Computed values

compound	space group	system	method	remark	result
AlN	P6₃mc	interstitial Na at the I2 stacking fault on (0001), charge state +1	DFT (r2SCAN)	not checked against measurements	minimum segregation energy over sites in the planar fault, for the side of the polar fault on which the defect has the lower energy, negative if bound to the fault 1.338 eV; dopant segregation energy at the most favorable site near the fault, taken from the side of the polar fault with the lower dopant energy, negative values meaning segregation is favored 0.006 eV
clean (111) surface of iridium	-	C atom (in C6H14NSi; bonded to 3 H and C; one of 4 alike) of reacted SiH3(NiPr2) (split into C6H14NSi (on Ir) and 3 × H (on Ir)), adsorbed at a surface density of 0.98 × 10¹⁴ per cm²	r2SCAN ΔSCF on r2SCAN+rVV10 geometries	not checked against measurements; other products may be lower	C 1s core-level shift in the initial-state approximation (referenced to C bonded to 3 H and C in gas-phase SiH₃(NiPr₂), with the pre-adsorption work function added) 1.29 eV
the reaction Al(C2H5)2Cl* → Al(C2H5)Cl* + C2H5* on Al-terminated Al3Ta(110)	-	-	harmonic transition-state theory on rev-vdW-DF2	this method missed its lab check on barriers; no saddle was found on the path	log₁₀ of the forward rate constant kf (s⁻¹) at 200 °C 11.6; log₁₀ of the forward rate constant kf (s⁻¹) at 300 °C 12.1; log₁₀ of the forward rate constant kf (s⁻¹) at 400 °C 12.5; log10 of the reverse rate constant in s⁻¹ at 300 °C, per site at unit coverages 13.1; reactive sticking coefficient at 300 °C (log10) 0.0
gaseous [(MgBr2)2]⁻	-	doublet, rearranged, anion of: magnesium dibromide dimer	ωB97X-D3(BJ)	-	d(Mg–Mg) 2.963 Å; d_min(Mg–Br) 2.394 Å
Al(CH₃)₂Cl₂ adsorbed on Al-terminated theta-CuAl₂(001)	-	-	rev-vdW-DF2	some starts fell apart, so it may be short-lived	net charge of the adsorbed species by Bader analysis -1.18 e; adsorption-induced work function shift Δφ for a surface area of 1.46 nm² per adsorbate 0.37 eV; highest-frequency harmonic mode of the adsorbate 3026 cm^-1
α-cristobalite SiO₂(101) surface with 2.4 OSi(CH3)3 and 2.4 OH groups per nm²	-	O atom (in OH; bonded to H, and to C of the surface; accepting an H bond from O, donating an H bond to O) of reacted H2O2 (split into CH4O (with CH3 from the slab, with no bond to the surface) and OH (on Si)), adsorbed at a surface density of 0.61 × 10¹⁴ per cm²	PBEsol ΔSCF on r2SCAN+rVV10 geometries	not checked against measurements; one of several forms of this termination; other products may be lower	BE(O 1s) − BE(O 1s of O bonded to H and O in gaseous H₂O₂) -3.36 eV
SiC (polytype 3C, space group F-43m, dopant Al, Si-site dopant occupancy 6.25%, concentration 3.0×10²¹ cm⁻³)	-	neutral dopants on a regular lattice, r2SCAN cell of the dopant-free crystal, SOC off	HSE06 on r2SCAN geometries	this method missed its lab check	optical effective mass of the valence-band holes 0.728 m₀; unscreened plasma frequency 2.39 eV
aqueous cleavage of the Si-O bond of Si(OSiH3)2(CH3)-OSiH3 (a cluster model of a low-k organosilicate) by H2O2 (keeping its O-O bond)	-	with 3 extra explicit water molecules and 1 M etchant, via an associative route	ωB97M-V/SMD//B3LYP-D4	this method missed its lab check	Gibbs free energy of the reactant complex relative to the separated reactants at 25 °C 32.8 kJ/mol; ΔG(INT) vs. separated reactants (adduct, 25 °C) 110.8 kJ/mol; Gibbs energy ΔG of the post-reactive complex relative to the reactants at infinite separation (25 °C) 48.3 kJ/mol
amorphous HfO₂ surface with an OH density of 6.7 nm⁻²	-	reaction O-[C4H12NSi]* + Hf(MeCp)2Me(OMe) → O-Hf(MeCp)2(OMe)* + [C4H12NSi]Me (Hf(MeCp)2Me(OMe) = methoxo(methyl)bis(methylcyclopentadienyl)hafnium) at a full inhibitor layer of bis(dimethylamino)dimethylsilane (bound by SiMe2(NMe2)2 + H* → SiC4H12N* + C2H7N; 1.7 per nm²), less one molecule per cell,, 1.19 nm² surface unit cell	r2SCAN+rVV10	not checked against measurements; an unconfirmed saddle; one patch of a glass that a learned potential made; other bonds change too	ΔE‡ relative to the separated reactants 1.58 eV; barrier height measured from the adsorbed state 2.97 eV
4H-SiC (P63mc) doped with boron to 1.3×10²¹ cm⁻³ (2.78% of the silicon sites)	-	neutral dopant in a periodic supercell, hexagonal site with 4 C neighbors, undoped r2SCAN lattice parameters, 3m site symmetry, without SOC	TASK on r2SCAN geometries	not checked against measurements; another form is close in energy, and other methods may prefer it	Fermi energy measured down from the top of the valence band in the dopant-free host with as many holes and a uniform neutralizing background 0.203 eV
tungsten (110) substrate carrying an adsorbed layer of atomic bromine	-	1.14 nm² surface supercell	rev-vdW-DF2	-	work function Φ at 0.9 nm⁻² 4.83 eV; layer-averaged Bader charge of the adsorbates at a surface density of 0.9 nm⁻² -0.49 e; work function Φ at 2.6 nm⁻² 4.53 eV; layer-averaged Bader charge of the adsorbates at a surface density of 2.6 nm⁻² -0.49 e; work function Φ at 3.5 nm⁻² 4.39 eV; layer-averaged Bader charge of the adsorbates at a surface density of 3.5 nm⁻² -0.50 e
first transition state in the aqueous cleavage of the Si-O bond of SiF3-OAs(OH)2 (a cluster model of arsenic-doped oxide) by HF	-	3 further explicit waters, etchant at 1 mol/L, associative path; at this point: Si-F forms and H transfer	ωB97M-V/SMD//B3LYP-D4	-	Wiberg bond order between the central Si and the leaving O 0.81; q_IAO(central Si) 2.07 e; IAO charge on the leaving O -0.96 e; Wiberg bond order of the Si–F bond being formed 0.15
(111)-oriented Cu₂O with a clean surface	-	reaction Cu* + Hacac(g) → Cu vacancy holding 1 H + Cu(acac)(g) at a top Cu atom (originally bonded to 1 O), surface unit cell of 1.24 nm²	HSE06-D3(BJ)//r2SCAN+rVV10	r2SCAN+rVV10 missed its lab check on which materials etch; its electronic state is in doubt	total reaction energy per atom removed 2.60 eV
the reaction Al(CH3)* + H* → Al* + CH4* on IrAl(110)	-	-	non-spin-polarized r2SCAN+rVV10//rev-vdW-DF2 in VASP	the same calculation in rev-vdW-DF2 missed its lab check; these minima needn't be the lowest	ΔE‡_fwd relative to the local minimum adjoining the TS on the reactant side 1.975 eV; transition-state energy relative to the local minimum just after it on the reaction path 0.864 eV
InGaZnO₄	P2/m	Va_O-Li_Zn complex, Ga and Zn ordered in rows, charge 0, spin 1/2, on the O site with 3 In and 1 Zn at a mean 2.12 Å, about Cs symmetry, nucleus: O with 1 Ga at 1.98 Å and 3 In at 2.19 to 2.23 Å, 2.19 Å from the atom with the most spin, mean of 2 alike	r2SCAN on HSE06 geometries	this charge is never the stable one	electric quadrupole interaction constant eQV_zz/h of O-17 -1.71 MHz; Voronoi spin population of the atom 0.065 electrons
hydroxylated α-Al2O3(0001), with 15.3 bridging OH per nm²	-	Al atom (in AlHO; bonded to O, and to 3 O of the surface) of the adsorbed product of the step (O)2AlMe* + H2O → (O)2Al(OH)* + CH4 (earlier: AlMe3 monomer binds at O-H and loses Me as CH4, then the grafted group loses Me as CH4 to another O-H), coverage 0.73 per nm²	PBEsol ΔSCF on r2SCAN+rVV10 geometries	its lab check passed, but had no case like this; the product may have lower forms	XPS chemical shift of Al 2p3/2 from the substrate component 0.35 eV
the reaction AlFI* → AlF* + I* on Al-terminated Al3Ti(110)	-	-	r2SCAN+rVV10//rev-vdW-DF2	the same calculation in rev-vdW-DF2 missed its lab check; the top lies below the separated reactants or products	activation energy from the adsorbed reactant 0.27 eV
WC	P6̄m2	free-standing 0.76 nm thick (10-10) film, asymmetric slab of 6 atomic layers, C-terminated top surface	RPBE on rescaled r2SCAN geometries	not checked against measurements	formation energy per atom relative to the parent bulk crystal at 0 K 0.602 eV per atom; (E − E_bulk)/A at 0 K (A the nominal surface area) 3.45 J/m²
the aqueous cleavage of the Si-N bond of Si(NH2)3-NHBH2 (a cluster model of SiBN) by OH⁻	-	3 further explicit waters, etchant at 1 mol/L, associative path	ωB97M-V/C-PCM//B3LYP-D4	this method missed its lab check; the change with temperature is unreliable; ωB97M-V's Si-N barriers are far below those from measured etch rates	log10 k (Eyring, per bond, k in s⁻¹, 80 °C, 1 M etchant) 0.3
Sc-doped m-ZrO₂ (P21/c), 6.25 cat% Sc, with 1.56% compensating O vacancies	-	lattice-matched to the polar phase's (001) plane under +3% biaxial strain, own minimum-energy orientation, cation disorder from a single Zr₃₀Sc₂O₆₃ SQS	HSE06 on r2SCAN+rVV10 geometries	not checked against measurements	energy relative to the polar orthorhombic Pca2_1 film -126.4 meV per formula unit
beta-Ga2O3	C2/m	Rh on Ga's site, on the 4i site with 6 O neighbours at a mean 2.00 Å	DD-RSH-CAM	-	FWHM at 300 K of the luminescence from electron capture by a centre of charge +1 0.65 eV
Mo(NH₂)I₃_ads → MoI₃_ads + NH₂_ads on Mo₂N(001) (β phase, Mo/N surface termination)	-	-	harmonic transition-state theory on optB88-vdW//rev-vdW-DF2	the same calculation in rev-vdW-DF2 missed its lab check on barriers; the program warned about an electronic state; close to its periodic image, so may depend on the cell's size; further bonds break past the saddle	log₁₀ of the forward rate constant kf (s⁻¹) at 200 °C 1.2; log₁₀ of the forward rate constant kf (s⁻¹) at 300 °C 3.3; log₁₀ of the forward rate constant kf (s⁻¹) at 400 °C 4.8
gaseous CH3OCHC(CH3)2OH	-	-	ωB97M-V//ωB97X-D3(BJ)	not checked against measurements	first adiabatic ionization energy 6.26 eV
polar orthorhombic (Pca21) Hf0.5Zr0.5O2 with La on 6.25% of the cation sites, Ga on 6.25% of the cation sites and compensating vacancies on 3.12% of the O sites	-	stress-free, one quasi-random Hf14Zr14La2Ga2O62 cell, single domain, axis 1 the long one and 3 along the polarization as counted from fluorite	hybrid DFT (HSE06)	not checked against measurements	piezoelectric strain coefficient d33 -1.5 pm/V; piezoelectric strain coefficient d31 -3.4 pm/V; piezoelectric strain coefficient d32 -2.5 pm/V; piezoelectric strain coefficient d15 -4.0 pm/V; piezoelectric strain coefficient d24 4.6 pm/V; piezoelectric strain coefficient d33,f of a laterally clamped film, along c -3.32 pm/V
formation of the OsBr⁺/Br⁻ ion pair in electron collisions with free OsBr₂ molecules	-	-	PBE0-D3(BJ)//ωB97X-D3(BJ)	not checked against measurements	thermochemical threshold at 0 K 8.64 eV
adlayer of tmm on Al/Ru-terminated RuAl(110)	-	1.01 nm² cell, tmm: trimethylenemethane	rev-vdW-DF2	-	work function Φ at 1.0 nm⁻² 4.41 eV; layer-averaged Bader charge of the adsorbates at a surface density of 1.0 nm⁻² -0.57 e; work function Φ at 2.0 nm⁻² 4.18 eV; layer-averaged Bader charge of the adsorbates at a surface density of 2.0 nm⁻² -0.60 e; work function Φ at 3.0 nm⁻² 4.03 eV; layer-averaged Bader charge of the adsorbates at a surface density of 3.0 nm⁻² -0.79 e
RuO⁺ formation from gas-phase RuO₂ (e⁻ + RuO₂ → RuO⁺ + O + 2e⁻)	-	-	CCSD(T)//ωB97X-D3(BJ)	not checked against measurements; some of this molecule's thresholds have a large triples correction; a ground state's spin is unsure; spin-contaminated	thermochemical threshold at 0 K 14.05 eV
amorphous In-Ga oxide (In:Ga = 1:1)	-	O atom (bonded to 3 In and 1 Ga; 2.96 Å from the defect) at interstitial H (charge +1; as a hydroxyl; nearest metals In at 2.7 Å, In at 2.7 Å, In at 2.9 Å, Ga at 2.9 Å and In at 3.0 Å)	HSE06 on r2SCAN geometries	such values missed their lab check; a learned potential made the glass	¹⁷O QCC (C_Q) 1.61 MHz
[Al(C₆H₁₃NO₄)(OH)(H₂O)₄]²⁺ dissolved in water	-	octahedral, singlet, ligand bound by 1 carboxyl O, protonated at alcohol O ×2 and amine N; ligand, in any protonation state: bicinate	ωB97M-V/SMD//B3LYP-D4 with no outer waters	-	IAO charge on Al 1.48 e; intrinsic atomic orbital charge on the bicinate ligand 0.48 e; mean IAO partial charge on the H₂O ligands 0.17 e; net charge of the coordinated OH group in the intrinsic atomic orbital basis -0.64 e; IAO partial charge of the most positively charged hydrogen atom 0.450 e
clean silicon (001) surface with a 2×1 reconstruction	-	reaction PH3(g) → PH2* + H* (dissociative adsorption; PH2 goes to the Si atom and H to the Ge atom) at neighbouring atoms of two dimers in one row (bare Si and bare Ge), surface cell area 2.36 nm²	r2SCAN+rVV10	a state with two lone dangling bonds may have a lower, spin-polarized form	P-Si bond length of the newly formed bond in the product 2.27 Å; H-Ge bond length of the newly formed bond in the product 1.53 Å
polar orthorhombic HfO₂ (space group 29) with cation-site B at 6.25% and compensating O vacancies on 1.56% of the O sublattice	-	zero stress, single Hf₃₀B₂O₆₃ SQS, homogeneous polarization switching via Pbcm, O ions crossing the cation planes	HSE06 on r2SCAN+rVV10 geometries	-	calculated band gap (at the transition state) 4.88 eV
antipolar orthorhombic (Pbca) ZrO2 with Si on 6.25% of the cation sites, with the dopants filling adjacent cation planes in turn, normal to the polar phase's c axis	-	no applied stress or strain, modeled with a Zr₃₀Si₂O₆₄ cell	r2SCAN+rVV10	not checked against measurements	minimum pseudocubic lattice parameter 5.028 Å; intermediate-length cell edge in the pseudocubic setting 5.080 Å; longest pseudocubic axis 5.274 Å